Computed values

Calculations on aqueous Ge-O scission with HF as the etching species (Ge(OH)-OGeOH cluster for GeO) (3 additional H2O treated explicitly, etchant at 1 mol dm⁻³, associative route as a second alternative to the lowest found) with ωB97M-V/C-PCM//B3LYP-D4 (remark: this method missed its lab check; rough, as a constrained structure stands in for a saddle) yield an overall free-energy barrier ΔG‡ (25 °C, largest climb from the reactants or any earlier minimum) of 31.5 kJ mol⁻¹.
With ωB97M-V/C-PCM//B3LYP-D4, we obtain for aqueous Ge–Ge hydrolysis of the germanium model cluster Ge(GeH₃)(OH)₂–GeH₃ (alternative direct route with no adduct rather than the lowest route found, in neat water with 6 additional explicit waters) (remark: this method missed its lab check; ωB97M-V's barriers for Ge and SiGe are far above those from measured etch rates) an overall free-energy barrier ΔG‡ (25 °C, largest climb from the reactants or any earlier minimum) of 137.6 kJ mol⁻¹.